Formula; Case; Method; Remark; Minimum C-Ru distance [Å]; Bader charge on the carbon solute [e]; Voronoi volume of the C solute [Å³]
interstitial-site C at the 22° asymmetric boundary joining (10 9̄ 1̄ 7) and (5 1̄1 6 7) grain surfaces in Ru (hcp); stability rank 31 (of 101 sites, from the most stable down) by ML interatomic potential, 0.84 solute atoms per nm² of area; DFT-r2SCAN; the solute changed the boundary's structure; 1.89; -0.79; 10.1